Computed values

[r2SCANh+SOC] Mg₂Ge₄TeS₂Se₃ (Cm, #8) (remark: doubtful: it includes the strain energy of another functional's geometry): formation energy referenced to the Cm phases of Mg₂Ge₄S₃Se₃ and Mg₂Ge₄Te₃Se₃ = 10.20 meV per atom